DFT results

* free-standing ZrO2 slab (parent phase: polar orthorhombic Pca21, orientation: (010), cation layers: 6), polar axis c, with 2 × (O added as a peroxide) on each face per 27 Å² cell: r²SCAN+rVV10 (remark: not checked against measurements) mean bond length in cation layer 1 (counted from the surface, mean of both faces) 2.118 Å, mean bond length in cation layer 2 (counted from the surface, mean of both faces) 2.146 Å, mean bond length in cation layer 3 (counted from the surface, mean of both faces) 2.148 Å
* vacuum-separated HfO2 (111) slab containing 5 cation planes and constructed from the cubic structure (space group Fm-3m), with 4 H2O taken up on each face per 44 Å² cell: r²SCAN+rVV10 (remark: not checked against measurements; the film left that phase as it relaxed, and what it became depends on the search; some molecules are loosely bound and turn easily; sensitive to the arrangement of H) mean bond length in cation layer 1 (counted from the face with the higher vacuum level) 2.116 Å, mean bond length in cation layer 2 (counted from the face with the higher vacuum level) 2.105 Å, mean bond length in cation layer 3 (counted from the face with the higher vacuum level) 2.106 Å, mean bond length in cation layer 4 (counted from the face with the higher vacuum level) 2.103 Å, mean bond length in cation layer 5 (counted from the face with the higher vacuum level) 2.117 Å